{"formula": "orthorhombic Ga₂Ag₃Au₈", "sg": "No. 65", "xc": "r2SCAN+SOC", "density of states within about 0.4 eV of the Fermi level [states/eV per atom]": 0.287}